Relaxed structures from a DFT study of Cr on Au's site at the 1/2⟨110⟩ 60° dislocation in Au (Fm-3m)

They can include metastable forms and reference structures, such as a clean host or a free molecule. Learned potentials proposed many of the starting structures, and made any amorphous part.

The defect in the dipole's cell (Au629Cr, net moment 4 μB), relaxed in PBEsol with the first 426 atoms held:
630
Lattice="43.9403 0 -0.7218 1.2405 28.2963 0.7132 0 0 8.6613" pbc="T T T"
Au 30.898 0.944 -0.379
Au 36.045 0.956 -0.277
Au 27.482 3.318 -0.309
Au 32.586 3.256 -0.284
Au 22.343 3.484 -0.265
Au 42.462 10.467 -0.264
Au 44.093 12.923 -0.321
Au 37.706 3.279 -0.156
Au 29.203 5.614 -0.243
Au 34.266 5.583 -0.192
Au 24.117 5.735 -0.234
Au 30.933 7.942 -0.177
Au 25.957 8.037 -0.189
Au 40.888 8.031 -0.162
Au 37.557 10.347 -0.157
Au 39.202 12.779 -0.186
Au 40.848 15.215 -0.201
Au 42.473 17.647 -0.219
Au 41.219 1.049 -0.068
Au 39.33 5.637 -0.109
Au 35.922 7.942 -0.146
Au 32.637 10.303 -0.128
Au 27.719 10.375 -0.126
Au 29.42 12.727 -0.066
Au 34.316 12.698 -0.105
Au 35.974 15.122 -0.09
Au 37.597 17.567 -0.061
Au 42.842 3.41 -0.025
Au 31.095 15.093 -0.016
Au 32.749 17.485 0.031
Au 39.181 20.022 -0.03
Au 34.386 19.933 0.081
Au 32.21 22.332 0.143
Au 37.485 22.38 0.122
Au 33.931 24.628 0.185
Au 3.418 10.666 0.269
Au 39.146 24.696 0.317
Au 30.442 26.945 0.264
Au 35.608 26.94 0.29
Au 1.867 8.208 0.388
Au 1.799 15.387 0.369
Au 40.818 26.998 0.543
Au 42.774 22.468 0.58
Au 0.494 5.775 0.713
Au 44.384 24.811 0.692
Au 2.457 1.239 0.805
Au 4.097 3.591 0.917
Au 33.466 0.942 1.093
Au 28.332 0.979 1.065
Au 7.662 1.351 1.085
Au 30.035 3.273 1.136
Au 35.143 3.259 1.212
Au 24.919 3.391 1.15
Au 19.751 3.582 1.217
Au 31.735 5.588 1.218
Au 26.666 5.664 1.198
Au 21.545 5.822 1.233
Au 5.761 5.899 1.224
Au 43.357 8.107 1.224
Au 40.011 10.398 1.245
Au 41.647 12.837 1.196
Au 43.294 15.285 1.17
Au 38.634 0.983 1.28
Au 9.334 3.659 1.262
Au 14.542 3.7 1.284
Au 36.798 5.597 1.295
Au 16.305 5.97 1.303
Au 33.429 7.931 1.283
Au 28.44 7.978 1.257
Au 38.409 7.977 1.301
Au 23.492 8.119 1.263
Au 18.646 8.322 1.307
Au 30.175 10.324 1.317
Au 35.1 10.313 1.308
Au 36.76 12.731 1.304
Au 38.409 15.168 1.304
Au 40.026 17.601 1.315
Au 41.597 20.023 1.274
Au 43.805 1.14 1.448
Au 40.27 3.332 1.357
Au 41.872 5.698 1.374
Au 11.007 5.981 1.366
Au 9.122 8.33 1.445
Au 13.89 8.419 1.369
Au 31.869 12.694 1.362
Au 33.537 15.089 1.395
Au 35.174 17.517 1.433
Au 10.721 10.801 1.496
Au 36.775 19.988 1.486
Au 4.005 22.616 1.545
Au 2.067 27.171 1.468
Au 5.866 10.718 1.619
Au 7.485 13.149 1.627
Au 9.132 15.587 1.625
Au 32.012 19.907 1.557
Au 7.477 20.34 1.625
Au 34.857 22.341 1.558
Au 31.326 24.63 1.641
Au 5.604 24.982 1.56
Au 7.237 27.334 1.633
Au 4.296 8.295 1.67
Au 4.246 15.476 1.737
Au 5.88 17.917 1.686
Au 2.531 20.204 1.712
Au 40.108 22.419 1.679
Au 36.535 24.66 1.654
Au 33.023 26.926 1.703
Au 0.971 10.565 1.813
Au 2.598 13.026 1.765
Au 0.98 17.745 1.847
Au 38.207 26.967 1.826
Au 41.772 24.726 1.986
Au 43.414 27.073 2.108
Au 1.488 3.501 2.22
Au 3.093 5.848 2.314
Au 5.052 1.319 2.366
Au 30.898 0.944 2.508
Au 36.045 0.956 2.61
Au 10.262 1.38 2.627
Au 27.482 3.318 2.578
Au 32.586 3.256 2.603
Au 22.343 3.484 2.622
Au 6.723 3.623 2.591
Au 29.203 5.614 2.644
Au 42.462 10.467 2.623
Au 44.093 12.923 2.566
Au 44.024 20.101 2.555
Au 37.706 3.279 2.731
Au 11.938 3.695 2.737
Au 17.148 3.66 2.698
Au 34.266 5.583 2.695
Au 24.117 5.735 2.653
Au 18.942 5.908 2.709
Au 30.933 7.942 2.711
Au 35.922 7.942 2.741
Au 25.957 8.037 2.698
Au 40.888 8.031 2.725
Au 21.054 8.219 2.725
Au 37.557 10.347 2.73
Au 39.202 12.779 2.701
Au 40.848 15.215 2.687
Au 42.473 17.647 2.668
Au 41.219 1.049 2.819
Au 39.33 5.637 2.779
Au 8.383 5.939 2.796
Au 13.651 5.997 2.784
Au 11.514 8.386 2.846
Au 16.263 8.397 2.781
Au 32.637 10.303 2.759
Au 27.719 10.375 2.761
Au 29.42 12.727 2.821
Au 34.316 12.698 2.782
Au 35.974 15.122 2.797
Au 37.597 17.567 2.826
Au 42.842 3.41 2.863
Au 13.146 10.839 2.897
Au 31.095 15.093 2.871
Au 32.749 17.485 2.918
Au 39.181 20.022 2.857
Au 1.439 22.538 2.922
Au 3.031 24.902 2.941
Au 6.713 8.3 2.967
Au 8.297 10.752 2.992
Au 9.92 13.196 3.019
Au 34.386 19.933 2.969
Au 32.21 22.332 3.03
Au 37.485 22.38 3.009
Au 6.548 22.679 3.028
Au 4.653 27.264 2.984
Au 5.044 13.1 3.134
Au 6.69 15.538 3.118
Au 8.333 17.971 3.086
Au 4.998 20.283 3.091
Au 33.931 24.628 3.072
Au 8.168 25.039 3.072
Au 3.418 10.666 3.156
Au 3.428 17.845 3.199
Au 39.146 24.696 3.204
Au 30.442 26.945 3.151
Au 35.608 26.94 3.177
Au 9.827 27.364 3.191
Au 1.867 8.208 3.275
Au 1.799 15.387 3.256
Au 40.818 26.998 3.43
Au 42.774 22.468 3.467
Au 0.494 5.775 3.6
Au 44.384 24.811 3.579
Au 2.457 1.239 3.692
Au 4.097 3.591 3.804
Au 33.466 0.942 3.98
Au 28.332 0.979 3.952
Au 7.662 1.351 3.972
Au 30.035 3.273 4.023
Au 24.919 3.391 4.037
Au 35.143 3.259 4.099
Au 19.751 3.582 4.104
Au 9.334 3.659 4.149
Au 31.735 5.588 4.105
Au 26.666 5.664 4.085
Au 21.545 5.822 4.12
Au 5.761 5.899 4.111
Au 28.44 7.978 4.144
Au 43.357 8.107 4.111
Au 40.011 10.398 4.132
Au 41.647 12.837 4.083
Au 43.294 15.285 4.057
Au 38.634 0.983 4.167
Au 40.27 3.332 4.244
Au 14.542 3.7 4.171
Au 36.798 5.597 4.182
Au 16.305 5.97 4.191
Au 33.429 7.931 4.17
Au 38.409 7.977 4.188
Au 23.492 8.119 4.15
Au 18.646 8.322 4.194
Au 30.175 10.324 4.204
Au 35.1 10.313 4.195
Au 31.869 12.694 4.249
Au 36.76 12.731 4.191
Au 38.409 15.168 4.191
Au 40.026 17.601 4.202
Au 41.597 20.023 4.161
Au 43.805 1.14 4.335
Au 41.872 5.698 4.261
Au 11.007 5.981 4.253
Au 9.122 8.33 4.332
Au 13.89 8.419 4.257
Au 33.537 15.089 4.282
Au 35.174 17.517 4.32
Au 10.721 10.801 4.383
Au 32.012 19.907 4.444
Au 36.775 19.988 4.373
Au 34.857 22.341 4.445
Au 4.005 22.616 4.433
Au 5.604 24.982 4.447
Au 2.067 27.171 4.355
Au 5.866 10.718 4.506
Au 7.485 13.149 4.514
Au 9.132 15.587 4.512
Au 7.477 20.34 4.512
Au 31.326 24.63 4.528
Au 36.535 24.66 4.541
Au 7.237 27.334 4.52
Au 4.296 8.295 4.557
Au 4.246 15.476 4.624
Au 5.88 17.917 4.573
Au 2.531 20.204 4.599
Au 40.108 22.419 4.566
Au 33.023 26.926 4.59
Au 0.971 10.565 4.7
Au 2.598 13.026 4.652
Au 0.98 17.745 4.734
Au 38.207 26.968 4.713
Au 41.772 24.726 4.873
Au 43.414 27.073 4.996
Au 1.488 3.501 5.107
Au 3.093 5.848 5.201
Au 5.052 1.319 5.253
Au 30.898 0.944 5.395
Au 44.024 20.101 5.442
Au 36.045 0.956 5.497
Au 10.262 1.38 5.514
Au 27.482 3.318 5.465
Au 32.586 3.256 5.49
Au 22.343 3.484 5.51
Au 6.723 3.623 5.478
Au 29.203 5.614 5.531
Au 24.117 5.735 5.54
Au 42.462 10.467 5.51
Au 44.093 12.923 5.453
Au 37.706 3.279 5.618
Au 11.938 3.695 5.624
Au 17.148 3.66 5.586
Au 34.266 5.583 5.582
Au 18.942 5.908 5.596
Au 30.933 7.942 5.598
Au 35.922 7.942 5.628
Au 25.957 8.037 5.586
Au 40.888 8.031 5.612
Au 21.054 8.219 5.612
Au 32.637 10.303 5.647
Au 37.557 10.347 5.617
Au 27.719 10.375 5.648
Au 39.202 12.779 5.588
Au 40.848 15.215 5.574
Au 42.473 17.647 5.555
Au 41.219 1.049 5.706
Au 39.33 5.637 5.666
Au 8.383 5.94 5.683
Au 13.651 5.997 5.671
Au 11.514 8.386 5.733
Au 16.263 8.397 5.668
Au 29.42 12.727 5.709
Au 34.316 12.698 5.669
Au 35.974 15.122 5.685
Au 37.597 17.567 5.713
Au 39.181 20.022 5.744
Au 42.842 3.41 5.75
Au 13.145 10.839 5.784
Au 31.095 15.093 5.758
Au 32.749 17.485 5.805
Au 1.439 22.538 5.809
Au 3.031 24.902 5.828
Au 6.713 8.3 5.855
Au 8.297 10.752 5.879
Au 9.92 13.196 5.906
Au 34.386 19.933 5.856
Au 32.21 22.332 5.917
Au 37.485 22.38 5.896
Au 6.548 22.679 5.916
Au 4.653 27.264 5.871
Au 3.418 10.666 6.043
Au 5.044 13.1 6.021
Au 6.69 15.538 6.005
Au 8.333 17.971 5.973
Au 4.998 20.283 5.978
Au 33.931 24.628 5.959
Au 8.168 25.039 5.959
Au 30.442 26.945 6.038
Au 1.799 15.387 6.143
Au 3.428 17.845 6.086
Au 39.146 24.696 6.091
Au 35.608 26.94 6.064
Au 9.827 27.364 6.078
Au 1.867 8.208 6.162
Au 40.818 26.998 6.317
Au 42.774 22.468 6.354
Au 0.494 5.775 6.487
Au 44.384 24.811 6.466
Au 2.457 1.239 6.579
Au 4.097 3.591 6.692
Au 28.332 0.979 6.839
Au 33.466 0.942 6.867
Au 7.662 1.351 6.859
Au 30.035 3.273 6.91
Au 24.919 3.391 6.925
Au 43.294 15.285 6.944
Au 35.143 3.259 6.987
Au 19.751 3.582 6.991
Au 9.334 3.659 7.037
Au 31.735 5.588 6.992
Au 26.666 5.664 6.973
Au 21.545 5.822 7.007
Au 5.761 5.899 6.998
Au 28.44 7.978 7.031
Au 23.492 8.119 7.038
Au 43.357 8.107 6.999
Au 40.011 10.398 7.019
Au 41.647 12.837 6.971
Au 41.597 20.023 7.048
Au 38.634 0.983 7.053
Au 40.27 3.332 7.131
Au 14.542 3.7 7.058
Au 36.798 5.597 7.069
Au 41.872 5.698 7.149
Au 11.007 5.981 7.14
Au 16.305 5.97 7.078
Au 33.429 7.931 7.057
Au 38.409 7.977 7.075
Au 18.646 8.322 7.081
Au 13.89 8.419 7.144
Au 30.175 10.324 7.091
Au 35.1 10.313 7.083
Au 31.869 12.694 7.136
Au 36.76 12.731 7.079
Au 38.409 15.168 7.079
Au 40.026 17.601 7.09
Au 43.805 1.14 7.223
Au 9.122 8.33 7.219
Au 33.537 15.089 7.17
Au 35.174 17.517 7.208
Au 2.067 27.171 7.242
Au 10.721 10.801 7.27
Au 32.012 19.907 7.332
Au 36.775 19.988 7.26
Au 34.857 22.341 7.333
Au 4.005 22.616 7.32
Au 5.604 24.982 7.334
Au 4.296 8.295 7.444
Au 5.866 10.718 7.393
Au 7.485 13.149 7.402
Au 9.132 15.587 7.399
Au 7.477 20.34 7.399
Au 31.326 24.63 7.415
Au 36.535 24.66 7.429
Au 7.237 27.334 7.407
Au 2.598 13.026 7.539
Au 4.246 15.476 7.511
Au 5.88 17.917 7.461
Au 2.531 20.204 7.486
Au 40.108 22.419 7.454
Au 33.023 26.926 7.478
Au 0.971 10.565 7.586
Au 0.98 17.745 7.621
Au 38.207 26.967 7.601
Au 41.772 24.726 7.76
Au 43.414 27.073 7.883
Au 1.488 3.502 7.994
Au 5.052 1.319 8.14
Au 3.093 5.848 8.088
Au 44.024 20.101 8.33
Au 10.262 1.38 8.401
Au 6.723 3.623 8.365
Au 11.938 3.695 8.511
Au 17.148 3.66 8.472
Au 18.942 5.908 8.483
Au 21.054 8.219 8.499
Au 8.383 5.939 8.569
Au 13.651 5.997 8.558
Au 11.514 8.386 8.62
Au 16.263 8.397 8.555
Au 6.713 8.3 8.741
Au 13.146 10.839 8.671
Au 1.439 22.538 8.695
Au 3.031 24.902 8.715
Au 8.297 10.752 8.766
Au 9.92 13.196 8.793
Au 6.548 22.679 8.802
Au 8.168 25.039 8.846
Au 4.653 27.264 8.757
Au 5.044 13.1 8.908
Au 6.69 15.538 8.892
Au 8.333 17.971 8.86
Au 4.998 20.283 8.865
Au 3.428 17.845 8.973
Au 9.827 27.364 8.965
Au 25.762 1.049 -0.358
Au 20.597 1.245 -0.285
Au 24.539 12.895 -0.034
Au 26.214 15.232 0.037
Au 21.35 15.462 0.078
Au 27.896 17.573 0.101
Au 23.056 17.786 0.147
Au 29.635 19.94 0.147
Au 24.829 20.127 0.203
Cr 19.928 20.295 0.222
Au 26.918 22.434 0.22
Au 28.716 24.679 0.23
Au 21.727 22.579 0.27
Au 23.52 24.855 0.304
Au 25.271 27.098 0.327
Au 20.11 27.29 0.396
Au 23.181 1.142 1.118
Au 18.013 1.334 1.193
Au 12.849 1.399 1.218
Au 25.275 10.454 1.324
Au 20.419 10.672 1.359
Au 15.573 10.833 1.417
Au 26.976 12.797 1.393
Au 22.108 13.009 1.428
Au 12.357 13.235 1.534
Au 17.241 13.202 1.473
Au 28.652 15.143 1.456
Au 23.782 15.342 1.504
Au 18.918 15.56 1.534
Au 30.321 17.503 1.512
Au 14.024 15.637 1.565
Au 25.475 17.679 1.572
Au 20.613 17.923 1.593
Au 10.791 18.009 1.619
Au 15.721 18.013 1.607
Au 27.246 20.023 1.621
Au 22.367 20.219 1.647
Au 12.46 20.395 1.639
Au 17.476 20.359 1.649
Au 29.553 22.366 1.625
Au 9.081 22.723 1.625
Au 24.314 22.518 1.692
Au 19.22 22.642 1.704
Au 14.146 22.739 1.704
Au 26.112 24.76 1.712
Au 10.733 25.063 1.705
Au 27.856 27.005 1.733
Au 20.95 24.942 1.772
Au 15.844 25.057 1.785
Au 22.685 27.198 1.808
Au 12.408 27.381 1.825
Au 17.544 27.352 1.857
Au 25.761 1.048 2.529
Au 20.598 1.246 2.601
Au 15.43 1.389 2.658
Au 22.842 10.557 2.78
Au 17.998 10.772 2.829
Au 24.54 12.894 2.853
Au 19.677 13.12 2.893
Au 14.798 13.24 2.943
Au 26.215 15.232 2.925
Au 21.352 15.457 2.965
Au 11.576 15.625 3.033
Au 16.472 15.611 2.992
Au 27.896 17.574 2.988
Au 23.046 17.794 3.034
Au 29.638 19.941 3.032
Au 13.255 18.025 3.053
Au 18.171 17.962 3.056
Au 24.834 20.127 3.09
Au 19.931 20.299 3.083
Au 9.962 20.378 3.068
Au 14.957 20.389 3.099
Au 26.919 22.434 3.107
Au 11.614 22.741 3.112
Au 28.717 24.678 3.117
Au 21.761 22.605 3.162
Au 16.683 22.714 3.161
Au 23.526 24.859 3.191
Au 18.396 25.014 3.23
Au 13.292 25.069 3.204
Au 25.27 27.098 3.214
Au 20.11 27.291 3.282
Au 14.978 27.383 3.3
Au 23.182 1.143 4.006
Au 18.013 1.333 4.08
Au 12.849 1.4 4.105
Au 25.274 10.455 4.211
Au 20.419 10.67 4.245
Au 15.572 10.832 4.304
Au 26.976 12.797 4.28
Au 22.109 13.003 4.316
Au 28.653 15.143 4.343
Au 12.357 13.235 4.421
Au 17.24 13.199 4.361
Au 23.782 15.344 4.389
Au 18.918 15.547 4.424
Au 30.322 17.504 4.399
Au 14.024 15.636 4.453
Au 25.472 17.681 4.458
Au 20.617 17.897 4.493
Au 10.791 18.009 4.506
Au 15.715 18.012 4.496
Au 27.254 20.024 4.508
Au 12.452 20.395 4.527
Au 29.555 22.365 4.512
Au 9.081 22.723 4.512
Au 22.39 20.223 4.551
Au 17.454 20.358 4.551
Au 24.327 22.519 4.582
Au 14.149 22.738 4.59
Au 19.215 22.666 4.607
Au 26.116 24.762 4.599
Au 10.732 25.063 4.592
Au 27.858 27.006 4.621
Au 20.951 24.95 4.66
Au 15.846 25.055 4.671
Au 22.687 27.2 4.696
Au 12.408 27.382 4.712
Au 17.54 27.36 4.744
Au 25.762 1.049 5.416
Au 20.597 1.245 5.489
Au 15.43 1.387 5.548
Au 22.843 10.555 5.669
Au 17.997 10.771 5.716
Au 24.539 12.896 5.74
Au 19.677 13.117 5.781
Au 14.798 13.24 5.831
Au 26.215 15.232 5.811
Au 21.352 15.457 5.852
Au 11.576 15.625 5.921
Au 16.472 15.611 5.881
Au 27.896 17.574 5.874
Au 23.047 17.794 5.925
Au 13.255 18.025 5.941
Au 18.172 17.964 5.936
Au 29.638 19.941 5.923
Au 24.835 20.127 5.977
Au 19.928 20.306 6.026
Au 9.962 20.379 5.958
Au 14.957 20.39 5.985
Au 26.921 22.434 5.995
Au 21.763 22.606 6.041
Au 11.615 22.741 5.999
Au 28.718 24.678 6.004
Au 16.684 22.715 6.051
Au 23.527 24.86 6.079
Au 18.396 25.015 6.116
Au 13.292 25.069 6.09
Au 25.271 27.098 6.101
Au 20.11 27.289 6.171
Au 14.977 27.384 6.186
Au 23.182 1.142 6.893
Au 18.013 1.333 6.967
Au 12.849 1.4 6.992
Au 25.275 10.455 7.098
Au 20.419 10.67 7.133
Au 15.573 10.832 7.191
Au 26.976 12.797 7.167
Au 22.108 13.009 7.203
Au 17.24 13.201 7.248
Au 28.652 15.143 7.23
Au 12.357 13.235 7.308
Au 23.782 15.343 7.276
Au 14.025 15.638 7.341
Au 18.918 15.557 7.313
Au 30.321 17.503 7.286
Au 25.475 17.679 7.344
Au 20.613 17.921 7.392
Au 10.791 18.009 7.393
Au 15.723 18.015 7.385
Au 27.247 20.023 7.396
Au 12.46 20.395 7.414
Au 29.553 22.366 7.401
Au 9.081 22.723 7.399
Au 22.367 20.224 7.453
Au 17.474 20.364 7.453
Au 24.317 22.519 7.471
Au 19.221 22.642 7.511
Au 14.147 22.739 7.475
Au 26.114 24.761 7.487
Au 20.95 24.942 7.549
Au 10.733 25.063 7.479
Au 27.857 27.006 7.508
Au 15.844 25.058 7.557
Au 22.685 27.198 7.583
Au 12.408 27.381 7.599
Au 17.544 27.352 7.631
Au 15.431 1.385 8.433
Au 22.842 10.558 8.555
Au 17.998 10.773 8.603
Au 19.677 13.12 8.668
Au 14.797 13.239 8.718
Au 11.576 15.626 8.808
Au 16.474 15.615 8.767
Au 13.255 18.025 8.827
Au 18.189 17.995 8.828
Au 9.965 20.379 8.844
Au 14.962 20.389 8.873
Au 11.615 22.741 8.886
Au 16.671 22.723 8.938
Au 18.398 25.009 9.004
Au 13.292 25.069 8.977
Au 14.978 27.383 9.073

The defect in the perfect supercell (Au242Cr, net moment 4 μB), relaxed in PBEsol with the first 39 atoms held:
243
Lattice="22.5026 0 1.4436 12.5015 21.2157 1.4436 0 0 8.6613" pbc="T T T"
Au 7.501 7.072 1.444
Au 9.168 9.429 1.444
Au 8.334 4.715 2.887
Au 10.001 7.072 2.887
Au 6.667 9.429 2.887
Au 11.668 9.429 2.887
Au 26.67 9.429 2.887
Au 18.336 11.787 2.887
Au 23.336 11.787 2.887
Au 20.002 14.144 2.887
Au 21.669 16.501 2.887
Au 7.501 7.072 4.331
Au 9.168 9.429 4.331
Au 20.836 11.787 4.331
Au 22.503 14.144 4.331
Au 8.334 4.715 5.774
Au 10.001 7.072 5.774
Au 6.667 9.429 5.774
Au 11.668 9.429 5.774
Au 26.67 9.429 5.774
Au 18.336 11.787 5.774
Au 23.336 11.787 5.774
Au 20.002 14.144 5.774
Au 21.669 16.501 5.774
Au 7.501 7.072 7.218
Au 9.168 9.429 7.218
Au 20.836 11.787 7.218
Au 22.503 14.144 7.218
Au 8.334 4.715 8.661
Au 10.001 7.072 8.661
Au 6.667 9.429 8.661
Au 11.668 9.429 8.661
Au 26.67 9.429 8.661
Au 18.336 11.787 8.661
Au 23.336 11.787 8.661
Au 20.002 14.144 8.661
Au 21.669 16.501 8.661
Au 20.836 11.787 10.105
Au 22.503 14.144 10.105
Au 2.495 0 1.443
Au 7.501 0 1.44
Au 12.506 0 1.442
Au 17.534 0 1.425
Au 19.18 2.327 1.427
Au 4.165 2.355 1.441
Au 9.168 2.357 1.443
Au 14.17 2.355 1.442
Au 5.833 4.713 1.443
Au 10.835 4.713 1.443
Au 15.838 4.713 1.443
Au 12.502 7.071 1.443
Au 17.504 7.067 1.442
Au 14.169 9.429 1.442
Au 10.835 11.789 1.442
Au 15.835 11.788 1.442
Au 12.5 14.15 1.442
Au 14.165 16.504 1.444
Au 5.005 0 2.886
Au 10 0 2.885
Au 15.007 0 2.885
Au 20.004 -0.001 2.854
Au 1.668 2.354 2.885
Au 6.665 2.357 2.886
Au 11.67 2.356 2.886
Au 16.677 2.351 2.881
Au 21.671 2.357 2.889
Au 3.332 4.713 2.886
Au 13.337 4.713 2.886
Au 18.338 4.709 2.885
Au 23.335 4.713 2.885
Au 5 7.071 2.887
Au 15.003 7.07 2.886
Au 20.002 7.068 2.885
Au 25.002 7.071 2.886
Au 16.669 9.43 2.885
Au 21.669 9.428 2.887
Au 8.335 11.788 2.886
Au 13.335 11.787 2.885
Au 28.338 11.788 2.887
Au 10.002 14.147 2.885
Au 15.001 14.146 2.886
Au 25.004 14.146 2.887
Au 30.005 14.148 2.886
Au 11.666 16.507 2.886
Au 16.666 16.503 2.887
Au 26.672 16.505 2.886
Au 31.671 16.511 2.883
Au 13.326 18.865 2.883
Au 18.334 18.86 2.887
Au 23.337 18.859 2.886
Au 28.346 18.864 2.883
Au 33.326 18.887 2.871
Au 2.495 0 4.329
Au 7.502 0 4.331
Au 12.498 0 4.329
Au 17.511 0.001 4.327
Au 22.494 -0.001 4.33
Au 19.172 2.349 4.328
Au 4.163 2.355 4.331
Au 9.167 2.357 4.33
Au 14.174 2.354 4.328
Au 5.833 4.713 4.33
Au 10.835 4.714 4.33
Au 15.839 4.71 4.328
Au 20.833 4.713 4.329
Au 12.502 7.071 4.33
Au 17.501 7.074 4.329
Au 22.502 7.07 4.33
Au 14.169 9.429 4.33
Au 19.169 9.428 4.33
Au 24.169 9.429 4.33
Au 10.834 11.788 4.33
Au 15.835 11.787 4.33
Au 25.837 11.788 4.33
Au 12.502 14.142 4.33
Au 17.501 14.145 4.33
Au 27.504 14.146 4.33
Au 14.164 16.506 4.33
Au 19.168 16.502 4.33
Au 24.171 16.503 4.33
Au 29.171 16.504 4.328
Au 15.829 18.862 4.33
Au 20.836 18.859 4.33
Au 25.84 18.861 4.328
Au 30.835 18.858 4.334
Au 4.996 0 5.773
Au 10.001 0 5.775
Au 15.007 0 5.771
Au 20.001 0.001 5.802
Au 1.658 2.352 5.775
Au 6.666 2.356 5.773
Au 11.67 2.356 5.772
Au 16.677 2.351 5.774
Au 21.671 2.358 5.767
Au 3.331 4.711 5.774
Au 13.337 4.713 5.772
Au 18.337 4.709 5.771
Au 23.335 4.712 5.774
Au 5 7.07 5.774
Au 15.003 7.07 5.772
Au 20.002 7.068 5.774
Au 25.002 7.07 5.774
Au 16.669 9.429 5.775
Au 21.669 9.428 5.774
Au 8.335 11.788 5.774
Au 13.335 11.786 5.775
Au 28.337 11.787 5.774
Au 10.001 14.148 5.774
Au 15.001 14.146 5.773
Au 25.003 14.145 5.774
Au 30.004 14.146 5.773
Au 11.666 16.507 5.772
Au 16.667 16.503 5.773
Au 26.671 16.503 5.774
Au 31.673 16.503 5.773
Au 13.327 18.865 5.776
Au 18.334 18.86 5.773
Au 23.338 18.859 5.773
Au 28.336 18.862 5.773
Au 33.334 18.867 5.773
Au 2.49 0 7.216
Au 7.498 0 7.218
Au 12.507 0 7.216
Au 17.532 0.002 7.23
Au 22.471 0 7.231
Au 19.18 2.329 7.229
Au 4.163 2.355 7.217
Au 9.168 2.357 7.217
Au 14.17 2.355 7.213
Au 5.832 4.713 7.217
Au 10.836 4.714 7.216
Au 15.838 4.712 7.214
Au 20.835 4.705 7.218
Au 12.502 7.071 7.217
Au 17.504 7.066 7.216
Au 22.501 7.068 7.217
Au 14.169 9.428 7.217
Au 19.169 9.427 7.218
Au 24.168 9.428 7.217
Au 10.834 11.788 7.217
Au 15.835 11.787 7.217
Au 25.837 11.787 7.218
Au 12.499 14.149 7.217
Au 17.501 14.145 7.217
Au 27.504 14.145 7.217
Au 14.165 16.503 7.215
Au 19.168 16.503 7.217
Au 24.17 16.503 7.218
Au 29.171 16.503 7.218
Au 15.833 18.861 7.215
Au 20.836 18.859 7.217
Au 25.839 18.86 7.218
Au 30.835 18.859 7.211
Au 4.995 0 8.661
Au 10.004 0 8.659
Au 15.012 0.001 8.659
Cr 20.002 0 8.659
Au 21.648 2.327 8.66
Au 1.659 2.352 8.658
Au 6.667 2.357 8.66
Au 11.669 2.357 8.66
Au 16.665 2.359 8.658
Au 3.331 4.711 8.66
Au 13.337 4.713 8.66
Au 18.339 4.703 8.66
Au 23.333 4.71 8.66
Au 5 7.07 8.661
Au 15.003 7.07 8.66
Au 20.002 7.067 8.66
Au 25.003 7.072 8.661
Au 16.67 9.427 8.66
Au 21.669 9.428 8.661
Au 8.335 11.788 8.661
Au 13.334 11.789 8.661
Au 28.338 11.788 8.661
Au 10.001 14.149 8.66
Au 15 14.146 8.66
Au 25.004 14.146 8.661
Au 30.005 14.148 8.661
Au 11.664 16.513 8.659
Au 16.666 16.503 8.661
Au 26.673 16.504 8.661
Au 31.671 16.512 8.662
Au 13.338 18.857 8.66
Au 18.334 18.859 8.66
Au 23.336 18.859 8.661
Au 28.344 18.864 8.661
Au 33.326 18.889 8.674
Au 22.473 -0.002 10.088
Au 20.835 4.704 10.101
Au 22.5 7.067 10.104
Au 19.169 9.428 10.104
Au 24.168 9.427 10.105
Au 25.835 11.784 10.104
Au 17.501 14.145 10.104
Au 27.503 14.143 10.104
Au 19.168 16.502 10.105
Au 24.171 16.503 10.104
Au 29.172 16.506 10.104
Au 15.833 18.861 10.105
Au 20.836 18.859 10.104
Au 25.84 18.861 10.104
Au 30.858 18.889 10.102
